Task: estimate the r2SCAN+rVV10 result for Hg1 Mg1 Te2 (space group I$\bar{4}$2d).
Answer: density 5.86 g/cm³, energy above competing phases 15 meV/atom and cohesive energy 2.47 eV/atom

Task: estimate the DFT (r2SCAN) result for Mg1 N2 Nb1 (space group P6$_3$/mmc).
Answer: volume 10.4 Å³ per atom

Q: What does DFT (r2SCAN) give for B6 Sc3 Ta1 (space group Amm2)?
A: The highest vibration at Γ, without the longitudinal shift is 785 cm⁻¹, the lowest optical vibration is 158 cm⁻¹ and the root-mean-square frequency of the vibrations is 473 cm⁻¹.

Q: What does DFT (r2SCAN) give for Ba3LaAlGeO8 (space group P21/m)?
A: The volume is 16.0 Å³ per atom.

Q: What does DFT (r2SCAN) give for NiPt7Si8 (space group Pm)?
A: The net magnetic moment is 0.00 μB per atom.

Q: What does DFT-PBEsol give for Ca1 F4 La1 Na1 O2 (space group Cm)?
A: The bulk modulus is 46 GPa.

Q: What does DFT (r2SCAN) give for Ir1 S3 Sc1 (space group R$\bar{3}$)?
A: The shear modulus is 56 GPa and the Young's modulus is 145 GPa.

Q: What does hybrid DFT (HSE06) give for Mg1 S2 Zn1 (space group I$\bar{4}$2d)?
A: The net magnetic moment is 0.00 μB per atom.